We ran Boltzmann equation in r2SCAN+rVV10 on AlSiP (space group P3m1) (temperature: 300, grain: 20) and found that its average lattice thermal conductivity at room temperature from the Boltzmann transport equation with r2SCAN is 89.55 W/(m·K), its minimum over directions of the lattice thermal conductivity κ_l at room temperature from r2SCAN Boltzmann transport is 81.40 W/(m·K), its ratio of maximum to minimum directional lattice thermal conductivity at room temperature from the Boltzmann transport equation with the r2SCAN functional is 1.15, its mean fractional phonon linewidth at room temperature from r²SCAN Boltzmann transport calculations is 0.32 %, its coherence fraction κ_C/(κ_P + κ_C) at room temperature from r2SCAN BTE calculations is 0.32 % and its average lattice thermal conductivity at room temperature for a grain size of 20 nm (r2SCAN+rVV10) is 12.65 W/(m·K).
We ran Boltzmann equation in r2SCAN on Ag3Sc2V3O12 (space group Ia-3d) (temperature: 300) and found that its average lattice thermal conductivity at room temperature from the Boltzmann transport equation with r2SCAN is 1.18 W/(m·K), its minimum over directions of the lattice thermal conductivity κ_l at room temperature from r2SCAN Boltzmann transport is 1.18 W/(m·K), its ratio of maximum to minimum directional lattice thermal conductivity at room temperature from the Boltzmann transport equation with the r2SCAN functional is 1.00, its mean relative phonon linewidth at room temperature (r2SCAN) is 6.4 % and its coherence fraction κ_C/(κ_P + κ_C) at room temperature from r2SCAN BTE calculations is 66.43 %.
We ran Boltzmann equation in r2SCAN on zinc germanium nitride (space group Pmc2_1) (temperature: 300) and found that its average lattice thermal conductivity at room temperature from the Boltzmann transport equation with r2SCAN is 72.36 W/(m·K), its lowest directional κ_L at room temperature (r2SCAN) is 59.7 W/(m·K), its ratio of maximum to minimum directional lattice thermal conductivity at room temperature from the Boltzmann transport equation with the r2SCAN functional is 1.41, its mean fractional phonon linewidth at room temperature from r²SCAN Boltzmann transport calculations is 0.59 % and its coherence fraction κ_C/(κ_P + κ_C) at room temperature from r2SCAN BTE calculations is 0.20 %.
When Be2GaF7 (space group R-3) (temperature: 300, grain: 20) is calculated with Boltzmann equation in r2SCAN, the average lattice thermal conductivity at room temperature from the Boltzmann transport equation with r2SCAN is 4.29 W/(m·K), the minimum over directions of the lattice thermal conductivity κ_l at room temperature from r2SCAN Boltzmann transport is 4.11 W/(m·K), the ratio of maximum to minimum directional lattice thermal conductivity at room temperature from the Boltzmann transport equation with the r2SCAN functional is 1.07, the mean fractional phonon linewidth at room temperature from r²SCAN Boltzmann transport calculations is 2.78 %, the coherence fraction κ_C/(κ_P + κ_C) at room temperature from r2SCAN BTE calculations is 8.20 % and the r²SCAN κ_l,avg at room temperature and grain size d = 20 nm is 2.6 W/(m·K).
When SrLa2Al2O7 (space group I4mm) (temperature: 300) is calculated with Boltzmann equation in r2SCAN, the average lattice thermal conductivity at room temperature from the Boltzmann transport equation with r2SCAN is 8.07 W/(m·K), the lowest directional κ_L at room temperature (r2SCAN) is 5.30 W/(m·K), the ratio of maximum to minimum directional lattice thermal conductivity at room temperature from the Boltzmann transport equation with the r2SCAN functional is 1.80, the mean fractional phonon linewidth at room temperature from r²SCAN Boltzmann transport calculations is 2.00 % and the coherence fraction κ_C/(κ_P + κ_C) at room temperature from r2SCAN BTE calculations is 7.58 %.
We ran Boltzmann equation in r2SCAN on phenacite (beryllium silicate) (temperature: 300) and found that its average lattice thermal conductivity at room temperature from the Boltzmann transport equation with r2SCAN is 60.80 W/(m·K), its lowest directional κ_L at room temperature (r2SCAN) is 50.8 W/(m·K), its ratio of maximum to minimum directional lattice thermal conductivity at room temperature from the Boltzmann transport equation with the r2SCAN functional is 1.59, its mean fractional phonon linewidth at room temperature from r²SCAN Boltzmann transport calculations is 0.31 % and its coherence fraction κ_C/(κ_P + κ_C) at room temperature from r2SCAN BTE calculations is 1.44 %.
We ran Boltzmann equation in r2SCAN on PbLaBi3Si3O13 (space group P63) (temperature: 300) and found that its average lattice thermal conductivity at room temperature from the Boltzmann transport equation with r2SCAN is 1.00 W/(m·K), its minimum over directions of the lattice thermal conductivity κ_l at room temperature from r2SCAN Boltzmann transport is 0.88 W/(m·K), its ratio of maximum to minimum directional lattice thermal conductivity at room temperature from the Boltzmann transport equation with the r2SCAN functional is 1.19, its mean relative phonon linewidth at room temperature (r2SCAN) is 6.3 % and its relative coherence contribution to the lattice thermal conductivity at room temperature (r2SCAN) is 57 %.
When aluminum fluoride (space group Im-3) (temperature: 300, grain: 20) is calculated with Boltzmann equation in r2SCAN, the average lattice thermal conductivity at room temperature from the Boltzmann transport equation with r2SCAN is 15.19 W/(m·K), the minimum over directions of the lattice thermal conductivity κ_l at room temperature from r2SCAN Boltzmann transport is 15.19 W/(m·K), the ratio of maximum to minimum directional lattice thermal conductivity at room temperature from the Boltzmann transport equation with the r2SCAN functional is 1.00, the mean fractional phonon linewidth at room temperature from r²SCAN Boltzmann transport calculations is 1.24 %, the coherence fraction κ_C/(κ_P + κ_C) at room temperature from r2SCAN BTE calculations is 7.53 % and the r²SCAN κ_l,avg at room temperature and grain size d = 20 nm is 9.6 W/(m·K). In the lab, AlF3 (phase not stated) shows a thermal conductivity of 0.31 W/(m K) (cross-plane, 0.194-0.544 um film on sapphire).